Task: estimate the rev-vdW-DF2 result for the Ag_Rh defect 2.3 Å beneath the Al/Rh-terminated (110) surface of RhAl (remark: this method missed its lab check on pure metals).
Answer: ΔE_sub (Ag from Ag(s), Rh to Rh(s)) 1.93 eV and segregation energy relative to the equivalent site 4.3 Å below the surface (negative if this site is favored) -0.53 eV

Q: What does BEEF-vdW on rescaled rev-vdW-DF2 geometries give for Ag in place of one Ru atom 3.9 Å below the stepped Ru(10-15) surface (remark: the same calculation in rev-vdW-DF2 missed its lab check on pure metals)?
A: The ΔE_sub (Ag from Ag(s), Ru to Ru(s)) is 1.77 eV.

Task: estimate the r2SCAN result for Cu on Ta's site in amorphous TaN (mean over sites) (remark: not checked against measurements; a learned potential made the glass).
Answer: substitutional defect formation energy (bulk Cu and bulk Ta reservoirs) 2.21 eV

Task: estimate the r²SCAN+rVV10 on rescaled rev-vdW-DF2 geometries result for one P atom filling a single Ni vacancy 3.3 Å beneath the Ni/Si-terminated (010) facet of NiSi (unit cell with b < a < c) (remark: the same calculation in rev-vdW-DF2 missed its lab check on pure metals).
Answer: E_f(P_Ni) vs. PH3(g) − 3/2 H2(g) and FM solid Ni 2.83 eV and segregation energy relative to the equivalent site 5.0 Å below the surface (negative if this site is favored) -0.19 eV

Task: estimate the rev-vdW-DF2 result for one C atom replacing one Si atom 0.5 Å under the Si-terminated (112) face of WSi2 in its tetragonal form (optimized geometry has C off its nominal site) (remark: this method missed its lab check on pure metals).
Answer: reaction energy for C substitution on the Si site, consuming CH4(g) and producing 2 H2(g) and Si(s) 3.10 eV and segregation energy relative to the equivalent site 4.4 Å below the surface (negative if this site is favored) -1.32 eV

Task: estimate the RPBE on rescaled rev-vdW-DF2 geometries result for Pt_Si in δ-Ni2Si(100) (Ni termination, depth 0.6 Å) (unit cell with b < a < c) (remark: the same calculation in rev-vdW-DF2 missed its lab check on pure metals; the clean slab may be magnetic).
Answer: ΔE_sub (Pt from Pt(s), Si to Si(s)) 1.76 eV

Task: estimate the BEEF-vdW on rescaled rev-vdW-DF2 geometries result for Mg in place of one Cu atom 4.1 Å below the Cu(111) surface (remark: the same calculation in rev-vdW-DF2 missed its lab check on pure metals).
Answer: ΔE_sub (Mg from Mg(s), Cu to Cu(s)) -0.13 eV

Q: What does RPBE on rescaled rev-vdW-DF2 geometries give for Rh in place of one Al atom 4.2 Å below the Al/Ni-terminated NiAl(110) surface (remark: the same calculation in rev-vdW-DF2 missed its lab check on pure metals)?
A: The ΔE_sub (Rh from Rh(s), Al to Al(s)) is 1.05 eV.

Task: estimate the rev-vdW-DF2 result for a single W-for-Si substitution in the terminating Si plane of NiSi2(111) (optimized geometry has W off its nominal site) (remark: this method missed its lab check on pure metals).
Answer: ΔE_sub (W from W(s), Si to Si(s)) 1.16 eV and segregation energy relative to the equivalent site 4.6 Å below the surface (negative if this site is favored) -0.35 eV

Q: What does rev-vdW-DF2 give for the Si-terminated C54 TiSi2(111) slab with As substituted at one Si site 3.1 Å below the surface (cell edges a₀ < b₀ < c₀) (remark: this method missed its lab check on pure metals; the clean surface is partly reconstructed)?
A: The formation energy of substitutional As at the Si site relative to AsH3(g) − 3/2 H2(g) and Si(s) is -0.71 eV and the segregation energy relative to the equivalent site 4.4 Å below the surface (negative if this site is favored) is 0.02 eV.

Task: estimate the rev-vdW-DF2 result for Ti in place of one Si atom 0.6 Å below the Si-terminated hexagonal MoSi2(10-11) surface (remark: this method missed its lab check on pure metals).
Answer: ΔE_sub (Ti from Ti(s), Si to Si(s)) 0.04 eV and segregation energy relative to the equivalent site 4.5 Å below the surface (negative if this site is favored) -0.45 eV

Q: What does rev-vdW-DF2 give for the Si_Ir defect 0.3 Å beneath the Al/Ir-terminated (110) surface of IrAl (remark: this method missed its lab check on pure metals)?
A: The ΔE_sub (Si from Si(s), Ir to Ir(s)) is 0.80 eV and the segregation energy relative to the equivalent site 4.4 Å below the surface (negative if this site is favored) is -2.16 eV.

Q: What does rev-vdW-DF2 give for a substitutional H impurity at a lattice site 2.2 Å beneath the (111) surface of Rh (H sits at the side of the vacancy, whose formation is included) (remark: this method missed its lab check on pure metals)?
A: The substitution energy (H taken from gaseous ½ H2, Rh returned to solid Rh) is 1.49 eV and the segregation energy relative to the equivalent site 4.3 Å below the surface (negative if this site is favored) is -0.47 eV.

Q: What does RPBE on rescaled rev-vdW-DF2 geometries give for B in place of one Ir atom in the top plane of the Ir(111) surface (B relaxes off the site) (remark: the same calculation in rev-vdW-DF2 missed its lab check on pure metals)?
A: The formation energy of substitutional B at the Ir site relative to BH3(g) − 3/2 H2(g) and Ir(s) is 0.16 eV and the segregation energy relative to the equivalent site 4.4 Å below the surface (negative if this site is favored) is -0.57 eV.

Q: What does BEEF-vdW on rescaled rev-vdW-DF2 geometries give for a substitutional Ir impurity at a lattice site 4.4 Å beneath the (110) surface of W (remark: the same calculation in rev-vdW-DF2 missed its lab check on pure metals)?
A: The ΔE_sub (Ir from Ir(s), W to W(s)) is 0.72 eV.

Task: estimate the r²SCAN+rVV10 on rescaled rev-vdW-DF2 geometries result for substitutional Cu at the Nb site 1.2 Å below the Si-terminated NbSi2(10-12) surface (remark: the same calculation in rev-vdW-DF2 missed its lab check on pure metals).
Answer: ΔE_sub (Cu from Cu(s), Nb to Nb(s)) 1.95 eV and segregation energy relative to the equivalent site 4.1 Å below the surface (negative if this site is favored) -1.69 eV

Task: estimate the BEEF-vdW on rescaled rev-vdW-DF2 geometries result for substitutional Cu at the Ru site 1.3 Å below the Al-terminated RuAl(100) surface (remark: the same calculation in rev-vdW-DF2 missed its lab check on pure metals).
Answer: ΔE_sub (Cu from Cu(s), Ru to Ru(s)) 0.84 eV and segregation energy relative to the equivalent site 4.3 Å below the surface (negative if this site is favored) 0.59 eV

Task: estimate the rev-vdW-DF2 result for substitutional Si on the Ta site 0.6 Å below the N-terminated ε-TaN(10-11) surface (remark: this method missed its lab check on pure metals).
Answer: ΔE_sub (Si from Si(s), Ta to Ta(s)) 1.34 eV

Task: estimate the rev-vdW-DF2 result for substitutional Mo on one Si site 2.7 Å below the Si-terminated IrSi(011) surface (unit cell with b < a < c) (remark: this method missed its lab check on pure metals; a whole plane shifted sideways, so it may depend on the slab's size).
Answer: ΔE_sub (Mo from Mo(s), Si to Si(s)) 1.98 eV

Q: What does RPBE on rescaled rev-vdW-DF2 geometries give for one Zn atom filling a single Co vacancy 4.3 Å beneath the Co/Si-terminated (100) facet of CoSi (remark: the same calculation in rev-vdW-DF2 missed its lab check on pure metals; the clean slab may be magnetic)?
A: The formation energy of substitutional Zn on the Co site, referenced to solid Zn and ferromagnetic solid Co is 2.03 eV.

Task: estimate the rev-vdW-DF2 result for Mg in place of one Ta atom 3.3 Å below the Si-terminated TaSi2(10-12) surface (remark: this method missed its lab check on pure metals).
Answer: ΔE_sub (Mg from Mg(s), Ta to Ta(s)) 2.38 eV and segregation energy relative to the equivalent site 4.2 Å below the surface (negative if this site is favored) -0.37 eV

Task: estimate the RPBE on r²SCAN geometries result for Ag-for-Ru substitution in amorphous Ru37Ta37N26 (site-averaged) (remark: not checked against measurements; a learned potential made the glass; only 2 sites gave a value).
Answer: substitutional defect formation energy (bulk Ag and bulk Ru reservoirs) 1.29 eV

Q: What does RPBE on rescaled rev-vdW-DF2 geometries give for Si in place of one Mo atom 0.7 Å below the stepped Mo(321) surface (remark: the same calculation in rev-vdW-DF2 missed its lab check on pure metals)?
A: The ΔE_sub (Si from Si(s), Mo to Mo(s)) is -1.43 eV and the segregation energy relative to the equivalent site 4.0 Å below the surface (negative if this site is favored) is -1.08 eV.

Task: estimate the rev-vdW-DF2 result for the Co/Si-terminated CoSi2(110) slab with C substituted for one of its top-layer Si atoms (optimized geometry has C off its nominal site) (remark: this method missed its lab check on pure metals).
Answer: reaction energy for C substitution on the Si site, consuming CH4(g) and producing 2 H2(g) and Si(s) 3.38 eV and segregation energy relative to the equivalent site 3.8 Å below the surface (negative if this site is favored) -0.34 eV